Calculated properties

According to r2SCAN+rVV10//rev-vdW-DF2, the reaction TiNBr$_3$* + H* → TiNBr$_2$* + HBr* on the N/Ti-terminated TiN(100) surface (remark: the same calculation in rev-vdW-DF2 missed its lab check; freeing the products takes more than this barrier; only an estimate, as no saddle converged; a reactant or product has no intact minimum) has an activation barrier with respect to the separately adsorbed reactants of 1.65 eV. According to r2SCAN+rVV10//rev-vdW-DF2, the elementary step N$_2$H$_4$* + F* → NH$_2$NH* + HF* on Mo(110) (remark: the same calculation in rev-vdW-DF2 missed its lab check; a lower minimum lies just before the saddle) has an activation barrier with respect to the separately adsorbed reactants of 0.85 eV. According to RPBE//rev-vdW-DF2, the step AlCl(ad) + H(ad) → Al(ad) + HCl(ad) on the Al termination of Al$_3$Ta(110) (remark: probably too high; only an estimate, as no saddle converged) has an activation barrier with respect to the separately adsorbed reactants of 1.00 eV. According to optB88-vdW//rev-vdW-DF2, the reaction Ru(EtCp)* + H* → Ru* + EtCpH* on Ru(10-15) (EtCpH: 1-ethylcyclopentadiene) (remark: the same calculation in rev-vdW-DF2 missed its lab check; the saddle is only one stage's, and another may be higher; DFT didn't follow the whole path) has an activation barrier with respect to the separately adsorbed reactants of 1.79 eV. According to rev-vdW-DF2, the elementary step CCCHCHCHCHCHO* + O* → CCCHCHCHCHCO* + OH* on Cu(111) (remark: this method missed its lab check) has an activation barrier with respect to the separately adsorbed reactants of 1.24 eV. According to r2SCAN+rVV10//rev-vdW-DF2, the reaction Si3H8* + Cl* → SiH3SiH2SiH2* + HCl* on Sc/Si-terminated ScSi(010) (axes c < a < b) (remark: the same calculation in rev-vdW-DF2 missed its lab check; the program warned about an electronic state; freeing the products takes more than this barrier; only an estimate, as no saddle converged; a reactant or product has no intact minimum) has an activation barrier with respect to the separately adsorbed reactants of 2.28 eV. At the RPBE//rev-vdW-DF2 level, the reaction MoI4* + Si* → MoI3* + SiI* on Si-terminated Mo3Si(110) (remark: only an estimate, as no saddle converged) shows an activation barrier with respect to the separately adsorbed reactants of 0.46 eV. According to r2SCAN+rVV10//rev-vdW-DF2, the reaction between adsorbed Al(CH$_3$CH(CH$_2$)CH$_3$)3Br and adsorbed ScBr$_2$ that produces adsorbed Al(CH$_3$CH(CH$_2$)CH$_3$)2Br and adsorbed Sc(CH$_3$CH(CH$_2$)CH$_3$)Br$_2$ on Al$_3$Sc(111) terminated by aluminum and scandium (remark: the same calculation in rev-vdW-DF2 missed its lab check; the saddle is only one stage's, and another may be higher; DFT didn't follow the whole path) has an activation barrier with respect to the separately adsorbed reactants of 0.65 eV. According to RPBE//rev-vdW-DF2, the surface step H$_2$O* + I* ⟶ HI* + OH* on θ-CuAl$_2$(001) terminated by Al has an activation barrier with respect to the separately adsorbed reactants of 0.83 eV. At the RPBE//rev-vdW-DF2 level, the reaction Ir(CH$_2$CHCH$_2$)$_2$* + H* → Ir(CH$_2$CHCH$_2$)* + CH$_3$CHCH$_2$* on the Al/Ir-terminated IrAl(110) surface (remark: a bond is so stretched that an adsorbate may be little more than its pieces; the path may not begin at the reactant's pose) shows an activation barrier with respect to the separately adsorbed reactants of 0.78 eV. At the optB88-vdW//rev-vdW-DF2 level, the Langmuir–Hinshelwood step MoF$_2$* + H* → MoF* + HF* on the Si-terminated (10$\bar{1}$1) plane of hexagonal-phase MoSi$_2$ (remark: the same calculation in rev-vdW-DF2 missed its lab check; the saddle is only one stage's, and another may be higher; DFT didn't follow the whole path) shows an activation barrier with respect to the separately adsorbed reactants of 1.38 eV. At the RPBE//rev-vdW-DF2 level, the reaction TiI4* + Si* → TiI3* + SiI* on Si-terminated C49-TiSi2(021) (axes a < c < b) (remark: the surface itself rearranges) shows an activation barrier with respect to the separately adsorbed reactants of 0.13 eV. According to rev-vdW-DF2, the elementary step CHCHCHC* + O* → CCHCHC* + OH* on Rh(111) (remark: this method missed its lab check) has an activation barrier with respect to the separately adsorbed reactants of 1.36 eV. At the rev-vdW-DF2 level, the Ti(CH$_3$)Cl$_3$* + AlH$_3$* ⟶ Ti(CH$_3$)Cl$_2$* + AlH$_3$Cl* step at the Al-terminated γ-TiAl (110) slab (remark: this method missed its lab check) shows an activation barrier with respect to the separately adsorbed reactants of 1.16 eV. According to rev-vdW-DF2, H$_2$(a) + O(a) → OH(a) + H(a) on W(110) (remark: this method missed its lab check) has an activation barrier with respect to the separately adsorbed reactants of 1.04 eV. At the rev-vdW-DF2 level, the reaction MoH2Cp2* + H* → MoH2(Cp)* + CpH* on Mo/N-terminated β-Mo2N(001) (remark: this method missed its lab check; the saddle is only one stage's, and another may be higher; DFT didn't follow the whole path) shows an activation barrier with respect to the separately adsorbed reactants of 1.49 eV. According to optB88-vdW//rev-vdW-DF2, the elementary step BH$_3$* + Cl* → BH$_2$* + HCl* on Ir(111) (remark: the same calculation in rev-vdW-DF2 missed its lab check; only an estimate, as no saddle converged; the top lies below the separated reactants or products) has an activation barrier with respect to the separately adsorbed reactants of 1.06 eV. At the RPBE//rev-vdW-DF2 level, the elementary step *SiCl + *H → *HCl + *Si on the Ni-terminated (100) surface of δ-phase Ni$_2$Si (b < a < c setting) shows an activation barrier with respect to the separately adsorbed reactants of 1.61 eV. At the r2SCAN+rVV10//rev-vdW-DF2 level, the reaction Rh(C2H5)Cl2* + H* → RhCl2* + C2H6* on Al/Rh-terminated RhAl(110) (remark: the same calculation in rev-vdW-DF2 missed its lab check) shows an activation barrier with respect to the separately adsorbed reactants of 0.84 eV. According to r2SCAN+rVV10//rev-vdW-DF2, the Al(CH$_3$)$_2$* + TiCl$_4$* → Al(CH$_3$)$_2$Cl* + TiCl$_3$* step on the (110) surface of Al$_3$Ti with Al termination (remark: the same calculation in rev-vdW-DF2 missed its lab check; may include the slab's own magnetism; further bonds break past the saddle) has an activation barrier with respect to the separately adsorbed reactants of 0.50 eV. According to rev-vdW-DF2, H$_2$O* + Cl* → HCl* + OH* on Si-terminated tetragonal WSi$_2$(112) (remark: this method missed its lab check; a lower minimum lies just before the saddle; the top lies below the separated reactants or products) has an activation barrier with respect to the separately adsorbed reactants of 0.28 eV. At the RPBE//rev-vdW-DF2 level, the elementary step CHCHCHCHCH* + O* → CHCHCHCHC* + OH* on Co(0001) shows an activation barrier with respect to the separately adsorbed reactants of 1.06 eV.